First-principles data

compound  case  theory  remark  BE(In 3d5/2) − BE(In 3d5/2, In bonded to 3 C in gaseous InMe3) [eV]  ΔBE_initial(In 3d5/2) vs. In bonded to 3 C in gaseous InMe3 [eV]  final-state (screening) contribution to the In 3d5/2 core-level shift relative to In bonded to 3 C in gaseous InMe3 [eV]
bare InAs(110)  In atom (in C2H6In; bonded to 2 C, and to As of the surface) of the adsorbed product of the step InMe3 → InMe2* + Me*, coverage 0.64 per nm²  r²SCAN ΔSCF on r²SCAN+rVV10 geometries  not checked against measurements; the product may have lower forms  -0.86  1.27  -2.13